Computed values

| Compound | Symmetry | Case | Theory | Remark | Isotropic hyperfine constant a$_{iso}$ of bismuth-209 [MHz] | Anisotropic ²⁰⁹Bi hyperfine constant b (A∥ = a + 2b) [MHz] |
|---|---|---|---|---|---|---|
| cubic Y2O3 | Ia-3 | Bi on Y's site, charge +1, spin 1/2, on the Y site with 6 O at a mean 2.28 Å, about S6 symmetry, nucleus: Bi with 6 O at 2.25 to 2.26 Å, part of the defect and with the most spin | PBEsol on HSE06 geometries | this charge is never the stable one; the isotropic part lacks core polarization | 22277 | 1.73 |
| monoclinic Ga$_2$O$_3$ | - | Bi substituting for Ga (BiGa), charge +1, spin 1/2, on the Ga site with 6 O at a mean 2.00 Å, about Cs symmetry, nucleus: Bi with 6 O at 2.14 to 2.25 Å, part of the defect and with the most spin | HSE06 hybrid DFT | the isotropic part lacks core polarization | 29941 | -9.57 |